Computed values

Task: estimate the transition-state theory with Eckart tunneling on PBE0-D3(BJ)//ωB97X-D3(BJ) result for the gas-phase reaction WCl5 + HOSiH2OSiH2OH → W(OSiH2OSiH2OH)Cl4 + HCl (path: proton relay through the neighboring OH; second reactant: a molecular model of a pair of neighbouring silanols; surface modeled: silica) (remark: not checked against measurements; the direct proton transfer may be lower; overstated, as the saddle lies below the reactants; strong spin-orbit coupling is left out).
Answer: log10 of the rate constant in cm³ molecule⁻¹ s⁻¹ (100 °C, high-pressure limit) -11.8, log10 of the rate constant in cm³ molecule⁻¹ s⁻¹ (200 °C, high-pressure limit) -12.9, log10 of the rate constant in cm³ molecule⁻¹ s⁻¹ (300 °C, high-pressure limit) -13.5 and log10 of the rate constant in cm³ molecule⁻¹ s⁻¹ (400 °C, high-pressure limit) -13.9

Q: What does transition-state theory with Eckart tunneling on CCSD(T)//ωB97X-D3(BJ) give for the gas-phase ligand exchange TiF4 + BCl3 → TiClF3 + BCl2F (remark: not checked against measurements; part of the path wasn't followed, so the barrier may be higher; its basis overbinds saddles with such heavy atoms, so the barrier is probably too low)?
A: The log10 of the rate constant in cm³ molecule⁻¹ s⁻¹ (100 °C, high-pressure limit) is -15.9, the log10 of the rate constant in cm³ molecule⁻¹ s⁻¹ (200 °C, high-pressure limit) is -15.4, the log10 of the rate constant in cm³ molecule⁻¹ s⁻¹ (300 °C, high-pressure limit) is -15.0 and the log10 of the rate constant in cm³ molecule⁻¹ s⁻¹ (400 °C, high-pressure limit) is -14.8.

Task: estimate the transition-state theory with Eckart tunneling on PW6B95-D3(BJ)//ωB97X-D3(BJ) result for the gas-phase ligand exchange Ir(CH2CHCHCH2)Cp + AlH3 → IrH(CH2CHCHCH2) + AlH2Cp (remark: not checked against measurements; in ωB97M-V at 300 °C it's limited by the products' separation, so only an upper bound; one step's saddle wasn't found in DFT).
Answer: log10 of the rate constant in cm³ molecule⁻¹ s⁻¹ (100 °C, high-pressure limit) -28.4, log10 of the rate constant in cm³ molecule⁻¹ s⁻¹ (200 °C, high-pressure limit) -23.8, log10 of the rate constant in cm³ molecule⁻¹ s⁻¹ (300 °C, high-pressure limit) -20.8 and log10 of the rate constant in cm³ molecule⁻¹ s⁻¹ (400 °C, high-pressure limit) -18.6

Q: What does transition-state theory with Eckart tunneling on CCSD(T)//ωB97X-D3(BJ) give for the gas-phase reaction GeH₄ + HI → GeH₃I + H₂ (remark: the same calculation in ωB97M-V missed its lab check on rates; its basis overbinds saddles with such heavy atoms, so the barrier is probably too low)?
A: The log10 of the rate constant in cm³ molecule⁻¹ s⁻¹ (100 °C, high-pressure limit) is -36.2, the log10 of the rate constant in cm³ molecule⁻¹ s⁻¹ (200 °C, high-pressure limit) is -31.0, the log10 of the rate constant in cm³ molecule⁻¹ s⁻¹ (300 °C, high-pressure limit) is -27.6 and the log10 of the rate constant in cm³ molecule⁻¹ s⁻¹ (400 °C, high-pressure limit) is -25.1.

Task: estimate the transition-state theory with Eckart tunneling on r2SCAN-D4//ωB97X-D3(BJ) result for the gas-phase reaction Si(CH3)3(OCH3) + Si(CH3)(OSiH3)3 → Si(CH3)4 + Si(OCH3)(OSiH3)3 (second reactant: a molecular model of a methyl; surface modeled: a low-k organosilicate) (remark: not checked against measurements).
Answer: log10 of the rate constant in cm³ molecule⁻¹ s⁻¹ (100 °C, high-pressure limit) -50.5, log10 of the rate constant in cm³ molecule⁻¹ s⁻¹ (200 °C, high-pressure limit) -43.6, log10 of the rate constant in cm³ molecule⁻¹ s⁻¹ (300 °C, high-pressure limit) -39.1 and log10 of the rate constant in cm³ molecule⁻¹ s⁻¹ (400 °C, high-pressure limit) -35.9

Q: What does transition-state theory with Eckart tunneling on PBE0-D3(BJ)//ωB97X-D3(BJ) give for the gas-phase reaction Al(CH3CH(CH3)O)(CH3)2 + cyclo[NHSiH2NHSiH2] → Al(cyclo[NSiH2NHSiH2])(CH3)2 + CH3CH(CH3)OH (second reactant: a molecular model of a silazane ring of two Si; surface modeled: silicon nitride) (remark: not checked against measurements; a structure keeps a stray imaginary mode; overstated, as the saddle lies below the reactants)?
A: The log10 of the rate constant in cm³ molecule⁻¹ s⁻¹ (100 °C, high-pressure limit) is -12.4, the log10 of the rate constant in cm³ molecule⁻¹ s⁻¹ (200 °C, high-pressure limit) is -11.9, the log10 of the rate constant in cm³ molecule⁻¹ s⁻¹ (300 °C, high-pressure limit) is -12.1 and the log10 of the rate constant in cm³ molecule⁻¹ s⁻¹ (400 °C, high-pressure limit) is -12.6.

Task: estimate the transition-state theory with Eckart tunneling on ωB97M-V//ωB97X-D3(BJ) result for the gas-phase protolysis Si(CH3)4 + HCl → SiCl(CH3)3 + CH4 (remark: this method missed its lab check on rates).
Answer: log10 of the rate constant in cm³ molecule⁻¹ s⁻¹ (100 °C, high-pressure limit) -33.9, log10 of the rate constant in cm³ molecule⁻¹ s⁻¹ (200 °C, high-pressure limit) -29.4, log10 of the rate constant in cm³ molecule⁻¹ s⁻¹ (300 °C, high-pressure limit) -26.4 and log10 of the rate constant in cm³ molecule⁻¹ s⁻¹ (400 °C, high-pressure limit) -24.3

Q: What does transition-state theory with Eckart tunneling on PW6B95-D3(BJ)//ωB97X-D3(BJ) give for MoOCl₄ + SiH₂I₂ → MoOCl₃I + SiH₂ClI (gas-phase ligand exchange) (remark: not checked against measurements)?
A: The log10 of the rate constant in cm³ molecule⁻¹ s⁻¹ (100 °C, high-pressure limit) is -23.7, the log10 of the rate constant in cm³ molecule⁻¹ s⁻¹ (200 °C, high-pressure limit) is -21.9, the log10 of the rate constant in cm³ molecule⁻¹ s⁻¹ (300 °C, high-pressure limit) is -20.8 and the log10 of the rate constant in cm³ molecule⁻¹ s⁻¹ (400 °C, high-pressure limit) is -19.9.

Task: estimate the transition-state theory with Eckart tunneling on r2SCAN-D4//ωB97X-D3(BJ) result for the gas-phase silylation Pt(MeCp)(CH3)3 + Si2H6 → Pt(MeCp)(SiH3)(CH3)2 + SiH3CH3 (remark: not checked against measurements; part of the path wasn't followed, so the barrier may be higher; a far lower saddle may exist).
Answer: log10 of the rate constant in cm³ molecule⁻¹ s⁻¹ (100 °C, high-pressure limit) -37.1, log10 of the rate constant in cm³ molecule⁻¹ s⁻¹ (200 °C, high-pressure limit) -32.7, log10 of the rate constant in cm³ molecule⁻¹ s⁻¹ (300 °C, high-pressure limit) -29.8 and log10 of the rate constant in cm³ molecule⁻¹ s⁻¹ (400 °C, high-pressure limit) -27.8

Q: What does transition-state theory with Eckart tunneling on PW6B95-D3(BJ)//ωB97X-D3(BJ) give for the reaction of Al(CH₃)₂Cl with Si₂H₆ to form Al(SiH₃)(CH₃)₂ and SiH₃Cl in the gas phase (remark: not checked against measurements)?
A: The log10 of the rate constant in cm³ molecule⁻¹ s⁻¹ (100 °C, high-pressure limit) is -33.0, the log10 of the rate constant in cm³ molecule⁻¹ s⁻¹ (200 °C, high-pressure limit) is -29.1, the log10 of the rate constant in cm³ molecule⁻¹ s⁻¹ (300 °C, high-pressure limit) is -26.5 and the log10 of the rate constant in cm³ molecule⁻¹ s⁻¹ (400 °C, high-pressure limit) is -24.6.

Q: What does transition-state theory with Eckart tunneling on PBE0-D3(BJ)//ωB97X-D3(BJ) give for the gas-phase abstraction Cu(iPr-amd) + H → Cu(CH3CH(CH3)NC(CH3)NC(CH3)CH3) + H2 (iPr-amd: N,N'-diisopropylacetamidinate) (remark: not checked against measurements; in ωB97M-V at 300 °C it's limited by collisions, so only an upper bound; overstated, as the saddle lies below the reactants)?
A: The log10 of the rate constant in cm³ molecule⁻¹ s⁻¹ (100 °C, high-pressure limit) is -8.7, the log10 of the rate constant in cm³ molecule⁻¹ s⁻¹ (200 °C, high-pressure limit) is -8.6, the log10 of the rate constant in cm³ molecule⁻¹ s⁻¹ (300 °C, high-pressure limit) is -8.6 and the log10 of the rate constant in cm³ molecule⁻¹ s⁻¹ (400 °C, high-pressure limit) is -8.5.

Task: estimate the transition-state theory with Eckart tunneling on CCSD(T)//ωB97X-D3(BJ) result for the reaction of BCl₃ with SiH₂Cl₂ to form BCl₂SiHCl₂ and HCl in the gas phase (remark: not checked against measurements).
Answer: log10 of the rate constant in cm³ molecule⁻¹ s⁻¹ (100 °C, high-pressure limit) -41.0, log10 of the rate constant in cm³ molecule⁻¹ s⁻¹ (200 °C, high-pressure limit) -35.4, log10 of the rate constant in cm³ molecule⁻¹ s⁻¹ (300 °C, high-pressure limit) -31.7 and log10 of the rate constant in cm³ molecule⁻¹ s⁻¹ (400 °C, high-pressure limit) -29.0